r2SCAN gives a (11-1) slab of lanthanum cobaltite in C2/c a surface energy of 1.19 J/m².
r2SCAN+rVV10 predicts that TlDyS2 in R-3m has an energy of formation of -1.74 eV per atom.
r2SCAN predicts that a (11-28) slab of BaGdZn₂Ge₂ in P6₃/mmc has a surface energy of 0.96 J/m².
r2SCAN gives a (010) slab of BiCu₃S₄ in Pmn2₁ a work function of 4.85 eV.